Calculations on the (001) surface of rock-salt CaSe (Fm-3m) (14.9 Å film) with RPBE (remark: doubtful: it includes the strain energy of another functional's geometry) yield a γ_surf of 0.32 J m-2. Calculations on a (001) slab of monoclinic HfO2 (No. 14) (thickness t = 7.9 Å) with HSE06@PBE yield a calculated bandgap of 6.07 eV. Experimentally, bulk HfO2 (monoclinic, P21/c) has a band gap of 5.7 eV. With DFT-LDA, we obtain for SiGe3N4O2 (P1) a me* of 0.45 mₑ. Calculations on Bi substituting for Sn in Li4Mg2SiSn (Cmm2) (1 in 4) with DFT (PBEsol) yield a calculated highest occupied to lowest unoccupied eigenvalue gap of 0.000 eV. With vdW-DF2, we obtain for the point defect Cl_S (site 2 of 7) in trigonal ordered WS1.75Te0.25 (No. 156) (1 out of 21) (remark: doubtful) a total spin moment per cell of 0.363 Bohr magnetons and a largest atomic spin magnetic moment of 0.068 Bohr magnetons. Calculations on a (100) slab of tetragonal AgYTe2 (No. 113) (thickness t = 13.8 Å) with DFT-LDA (remark: doubtful: it includes the strain energy of another functional's geometry) yield a γ_surf of 0.70 J m-2. Calculations on a free-standing 2D crystal of trigonal Mn2P2As3Cl3 (No. 157) (number of layers: 2) with rev-vdW-DF2 yield a cleavage energy Ecl of 0.50 J m-2. Calculations on a (110) slab of γ-CuI (No. 216) (thickness t = 14.7 Å) with HSE03 yield a conduction band minimum below the vacuum level of 2.78 eV. Experimentally, CuI (F-43m) has an electron affinity of 3 eV. Calculations on a (11-20) slab of trigonal Al2Mg (No. 164) (thickness t = 7.4 Å) with DFT-LDA (remark: doubtful) yield a density of states N(E) averaged over approximately EF ± 0.2 eV of 0.552 states/eV per atom. With DFT (PBE), we obtain for a (100) slab of TiAl3-type InPd3 (No. 139) (thickness t = 8.2 Å) (remark: doubtful: it includes the strain energy of another functional's geometry) a γ_surf of 1.26 J m-2. With optB88-vdW, we obtain for a (10-10) slab of trigonal NbTa2C3 (No. 164) (thickness t = 5.5 Å) (remark: doubtful: it includes the strain energy of another functional's geometry) a γ_surf of 3.54 J m-2. With DFT (PBEsol), we obtain for the (001) surface of diamond cubic Si (Fd-3m) (9.5 Å film, hydrogen-capped) a conduction band minimum below the vacuum level of 3.87 eV.